Computed values

When Cs4BaBr6 (R-3c) is calculated with GGA-PBE (remark: doubtful), the hole effective mass (harmonic mean over directions) is 2.241 m0.
We ran GGA-PBE on CsNaF₂ (R3̄m) (remark: doubtful) and found that its hole effective mass (harmonic mean over directions) is 2.279 m0.